Simulation summary

ZrNbCu₂ in No. 38
functional: PBE
density of states within about 0.2 eV of the Fermi level: 0.982 states/eV per atom
mean Fermi velocity: 1.883 10⁵ m/s

cubic SrHfO₃
functional: PBEsol
energy of formation: -3.4 eV/atom
experiment: SrHfO3 (monoclinic): formation enthalpy -3.6972 eV/atom (298 K)